Calculated properties

Task: estimate the r²SCAN result for orthorhombic TiNiSi.
Answer: E_form -0.87 eV per atom

Q: What does r²SCAN give for BaMgF4 (Cmc21, orthorhombic)?
A: The E_form is -4.02 eV per atom.

Q: What does r²SCAN give for Ti2CuGa5 (P4/mmm, tetragonal)?
A: The E_form is -0.41 eV per atom.

Task: estimate the DD-r2SCANH with spin-orbit coupling result for HAsO2 (Iba2, orthorhombic).
Answer: calculated band gap 6.53 eV

Q: What does r2SCAN+rVV10 give for K2SiCl6 (Fm-3m, cubic)?
A: The E_form is -1.83 eV per atom.

Q: What does r2SCAN+rVV10 give for NaAs4O6Br (P6/mmm, hexagonal)?
A: The E_form is -1.36 eV per atom.

Q: What does r2SCAN+rVV10 give for the CuTi2TaS6(11-20) surface (R-3, rhombohedral)?
A: The vacuum work function is 5.39 eV.

Task: estimate the r²SCAN result for the point defect H_{i} in Y2ThCu4 (Imm2, orthorhombic).
Answer: Eb of one added H atom 0.90 eV, change in cell volume induced by one extra hydrogen atom 1.5 Å³ and net cell magnetic moment change ΔM for one added H atom -0.49 μB

Task: estimate the HSE06 defect energies in mass action result for the 4H polytype of SiC containing 10^18.35 Al dopant atoms/cm³ after growth at 1200 °C with anion share 1.
Answer: log10 of the free hole concentration p in cm⁻³ 17.30, log10 of the compensating charge density in cm⁻³ 12.99 and μ − μ_sat -0.116 eV

Q: What does r2SCAN+rVV10 give for Pb6I3Br11 (C2/m, monoclinic)?
A: The ρ is 6.10 g/cm3, the energy relative to the most stable decomposition products is 35 meV per atom and the cohesive energy Ec is 2.85 eV per atom.

Q: What does PBEsol give for Ge: germanium with 1 As added and 2 Ge removed, in charge state +1, structure 04aa50?
A: The E − E_initial is -0.39 eV.

In the lab, BaCN2 (orthorhombic, Pn21a or Pnma) shows a density of 3.11 g/cm³ (single crystal, X-ray density, X-ray diffraction).
Q: What does r2SCAN+rVV10 give for BaCN2 (R-3m, rhombohedral)?
A: The ρ is 3.65 g/cm3, the energy relative to the most stable decomposition products is 15 meV per atom and the cohesive energy Ec is 5.83 eV per atom.

In experiments on NpN (Fm-3m), the formation enthalpy is -305 kJ/mol (298.15 K, assessed value, from vaporisation data near 2000 K, vapour pressure measurements).
Q: What does r²SCAN give for NaCl-type NpN?
A: The E_form is -1.55 eV per atom.

Task: estimate the r²SCAN result for the NaPt3P(2 0 1) surface (P4/nmm, tetragonal).
Answer: surface energy per unit area 1.06 J m⁻²

Q: What does HSE give for Pb3Mg4TiO12 (R3)?
A: The calculated band gap is 2.73 eV.

Task: estimate the PBE with saddles result for copper alloyed with 0.05% niobium (Σ5(100) twist GBs, grain size d = 200 nm).
Answer: solvent diffusion activation energy in the segregant-covered boundary 1.19 eV, intragranular solute content Xg 0.018 at%, E_segr -0.620 eV and log10(lifetime in hrs) 3.91